Computed values

[r2SCAN+rVV10 with HSE06 band edges] AgCd2InS4 [I-42m], substitutional Mn impurity at the In site: (0/+) level relative to the valence band maximum = 0.34 eV, (0/+) level's depth below the conduction band minimum = 1.42 eV, (-/0) level relative to the valence band maximum = 0.83 eV, (-/0) level's depth below the conduction band minimum = 0.93 eV
[r2SCAN+rVV10] Sb2Si3O9 [P63/m]: exfoliation energy = 45.8 meV/Å^2, exfoliation energy per atom = 134 meV per atom, E_exf (unrelaxed layer) = 57.9 meV/Å^2, single-layer ionisation potential = 6.66 eV
[r2SCAN+rVV10 with HSE06 band edges] rhombohedral Bi2Te3 [R-3m], interstitial Te: number of unpaired electrons in the +4 charge state = 0.00, number of unpaired electrons in the +2 charge state = 0.00, number of unpaired electrons in the +1 charge state = 1, number of unpaired electrons in the 0 charge state = 0.00
[DFT-r2SCAN] cubic Sc3In, dilute V solute (remark: it replaces Sc; with a chemical potential of -0.03 eV for the replaced atom): heat of solution with respect to the pure elemental solute = 0.58 eV
[r2SCAN with HSE06 band edges] KScO2 [R-3m], Sc vacancy, under the most favorable growth conditions for the defect: defect formation enthalpy with the Fermi energy at midgap = 1.59 eV
[r2SCAN+rVV10 with HSE06 band edges] Hf3ZrS8 [R-3m], substitutional Nb impurity at the Hf site: number of unpaired electrons in the +1 charge state = 0.00, number of unpaired electrons in the 0 charge state = 1, number of unpaired electrons in the -1 charge state = 2
[r2SCAN with HSE06 band edges] NaZnPO4 [P21/c], O vacancy, 4e (0.31, 0.64, 0.09), under optimal growth conditions for forming this defect (remark: further charges may be stable): defect formation energy of the +2 charge state for E_F at the valence band edge = -3.50 eV, defect formation energy of the +1 charge state for E_F at the valence band edge = -0.56 eV, defect formation energy of the 0 charge state for E_F at the valence band edge = 1.30 eV
[DFT-r2SCAN] HfNiPtCu(1 1 2) [I-4m2], terminated by HfNiPtCu over HfNiPtCu: work function Φ = 4.5 eV